DFT results

Calculations on InGa2BAs4 (R3m, no. 160) with HISS yield an atomic volume of 21 Å³/atom.